hydroxyl-terminated α-Al2O3(0001) (15.3 μ-OH/nm²), band of the Al-O stretch of OH bonded to two Al and Ru (one mode per cell) at the reacting site after the step Ru(chd)(CO)3 → Ru(chd)(CO)2* + CO (chd = 1,3-cyclohexadiene), 1.4 nm² cell by r2SCAN+rVV10 (remark: the product may have lower forms) → bond length averaged over the stretching bonds 1.865 Å, interatomic force constant along the bond axis, from the Cartesian Hessian 7.3 eV/Å²
hydroxylated α-cristobalite SiO2(101) (single silanols, 4.9 OH/nm²), band of the symmetric C-H stretch of CH3 bonded to Al (4 modes per cell) at the reacting site after the step O-SiMe3* + Al2Me6 → O-Al2Me5* + SiMe4 (earlier: SiMe3(NMe2) binds at O-H and loses NMe2 as HNMe2), 1.6 nm² cell by r2SCAN+rVV10 (remark: the product may have lower forms) → bond length averaged over the stretching bonds 1.097 Å, interatomic force constant along the bond axis, from the Cartesian Hessian 29.5 eV/Å²
amorphous HfO2 with 6.7 OH per nm², band of the antisymmetric Hf-O stretch of O bonded to two Hf (one mode per cell) at the reacting site after the step O-HfCl3* + H2O → O-HfCl2(OH)* + HCl (earlier: HfCl4 binds at O-H and loses Cl as HCl), 1.2 nm² cell by rev-vdW-DF2 (remark: one small patch, and a learned potential made the glass; the product may have lower forms) → bond length averaged over the stretching bonds 1.915 Å
amorphous InGaZnO4 slab bearing 6.9 OH per square nanometer of surface, band of the Ga-O stretch of OH bonded to Ga and In (2 modes per cell) at the reacting site after the step O-GaMe2* + H2O → O-GaMe(OH)* + CH4 (earlier: GaMe3 binds at O-H and loses Me as CH4), 1.2 nm² cell by rev-vdW-DF2 (remark: one small patch, and a learned potential made the glass; the product may have lower forms) → bond length averaged over the stretching bonds 1.920 Å
H–Si(100)(2×1) with one Si–H bond per dimer atom, band of the Si-H stretch of SiH bonded to three Si (the higher in wavenumber of 2 such; one mode per cell) at the reacting site after the step Si-H* + Hf(NEt2)4 → Si-Hf(NEt2)3* + HNEt2, 1.2 nm² cell by DFT-PBEsol (remark: the product may have lower forms) → bond length averaged over the stretching bonds 1.507 Å
dimerized Ge(100)-(2×1) slab with one Ge–SH and one Ge–H bond per dimer (all Ge–SH on the same side of the row), band of the Si-S stretch of S bonded to Ge and Si (one mode per cell) at the reacting site after the step S-H* + SiMe3(NMe2) → S-SiMe3* + HNMe2, 1.3 nm² cell by r2SCAN+rVV10 (remark: the product may have lower forms) → bond length averaged over the stretching bonds 2.169 Å, interatomic force constant along the bond axis, from the Cartesian Hessian 9.3 eV/Å²
bare (10-10) surface of GaN, band of the symmetric N-C stretch of CH3 bonded to N (4 modes per cell) at the reacting site after the step Hf(NMe2)4 → Hf(NMe2)3* + NMe2*, 1.0 nm² cell by r2SCAN+rVV10 (remark: the product may have lower forms) → bond length averaged over the stretching bonds 1.467 Å, interatomic force constant along the bond axis, from the Cartesian Hessian 18.3 eV/Å²
amorphous Si3N4 with 4.3 NH2 and 4.3 NH per nm², band of the Si-N stretch of NH2 bonded to Si (mixed with the wag of NH2 bonded to Si; the lower in wavenumber of 2 such; one mode per cell) at the reacting site before the step N-H* + SiMe3(NMe2) → N-SiMe3* + HNMe2, 1.2 nm² cell by r2SCAN+rVV10 (remark: one small patch, and a learned potential made the glass) → bond length averaged over the stretching bonds 1.737 Å, interatomic force constant along the bond axis, from the Cartesian Hessian 18.9 eV/Å², share of the assigned vibration in the band 49 %
clean Ru(0001), band of the symmetric C-H stretch of CH3 bonded to O (one mode per cell) at the reacting site before the step OMe* → H2C=O* + H* (earlier: OMe is adsorbed alone), 1.0 nm² cell by r2SCAN+rVV10 → bond length averaged over the stretching bonds 1.093 Å, interatomic force constant along the bond axis, from the Cartesian Hessian 30.0 eV/Å²
clean Ir(111), band of the antisymmetric N-C stretch of CH3 bonded to N (mixed with the rock of CH3 bonded to N; the lower in wavenumber of 2 such; 3 modes per cell) at the reacting site after the step Hf(NMe2)4 → Hf(NMe2)3* + NMe2*, 1.0 nm² cell by rev-vdW-DF2 (remark: the product may have lower forms) → bond length averaged over the stretching bonds 1.472 Å
clean Rh(111), band of the antisymmetric Rh-O stretch of O bonded to C and three Rh (mixed with the skeletal bend at Rh bonded to O and 9 Rh; the lower in wavenumber of 2 such; one mode per cell) at the reacting site before the step OMe* + H* → MeOH (earlier: MeOH dissociates at a bond to H), 1.0 nm² cell by DFT-PBEsol → bond length averaged over the stretching bonds 2.127 Å
clean Mo(110), band of the C-H stretch of CH bonded to two C and Mo (the higher in wavenumber of 2 such; 2 modes per cell) at the reacting site after the step aniline → NHPh* + H* (aniline dissociates at a bond to H), 1.1 nm² cell by rev-vdW-DF2 (remark: the product may have lower forms) → bond length averaged over the stretching bonds 1.094 Å
clean Al(111), band of the antisymmetric C-H stretch of CH3 bonded to N (the higher in wavenumber of 2 such; 10 modes per cell) at the reacting site after the step Hf(NMe2)4 → Hf(NMe2)3* + NMe2*, 1.1 nm² cell by r2SCAN+rVV10 (remark: the product may have lower forms) → bond length averaged over the stretching bonds 1.096 Å, interatomic force constant along the bond axis, from the Cartesian Hessian 28.7 eV/Å²
bare (10-10) surface of AlN, band of the antisymmetric Al-N stretch of N bonded to three Al and Hf (the 2nd highest in wavenumber of 3 such; one mode per cell) at the reacting site after the step Hf(NMe2)4 → Hf(NMe2)3* + NMe2*, 0.9 nm² cell by rev-vdW-DF2 (remark: the product may have lower forms) → bond length averaged over the stretching bonds 1.898 Å